Calculated properties

1. Y2Pd5SiGe [P4mm]: GGA-PBEsol electronic DOS in a window of about ±0.4 eV centered on the Fermi energy 0.359 states/eV per atom, ΔE$_{mix}$ vs. P4/mmm Y$_{2}$Pd$_{5}$Si$_{2}$ and P4/mmm Y$_{2}$Pd$_{5}$Ge$_{2}$ -1.571 meV atom⁻¹